Simulation summary

harmonic transition-state theory on r2SCAN+rVV10//rev-vdW-DF2 predicts that surface decomposition of SiHOCH3* to SiOCH3* + H* on the Si termination of NbSi2(10-12) (remark: the same calculation in rev-vdW-DF2 missed its lab check on barriers) has a log10(k_rev/s⁻¹) at 300 °C, per site at unit coverages of 8.9.

HSE06 (relaxed in HSE06) gives the O2 interstitial in amorphous In-Zn oxide with a cation ratio of In:Zn = 5:1 (at a site beside a void where it rests at charge 0 as a triplet O2 molecule, with O bonded to In at 2.65 Å, and O bonded to In at 2.54 Å, Fermi level at the conduction band minimum, against O2 gas) (remark: a learned potential made the glass; not checked against measurements, and a related check on crystals missed; without dispersion; one site in one model) an E^f (q = 0) of 1.06 eV, an E^f (q = -1) of 0.30 eV and an E^f (q = -2) of 0.59 eV.

r2SCAN+rVV10 gives the reaction N-H* + Ru(dmpd)2 → N-Ru(dmpd)* + Hdmpd (Ru(dmpd)2 = bis(2,4-dimethylpentadienyl)ruthenium) on AlN(0001) surface terminated by NH2 on three quarters of the top Al and by NH3 on the remaining quarter (1.00 nm² cell) (remark: the polar slab has an unscreened field) a length of the new Ru-N bond in the product of 1.90 Å.

r2SCAN-D4//ωB97X-D3(BJ) gives formation of rearranged OAc⁺ from Sn(OAc) by electron impact in the gas phase (other products: Sn + 2e⁻) (remark: not checked against measurements; an atom's spin-orbit lowering may be too small) a thermodynamic threshold energy at 0 K of 11.86 eV.